First-principles data

r²SCAN run on Ba3Te2O9 (P6_3/mmc, #194) finished: ΔHf = -2.10 eV/atom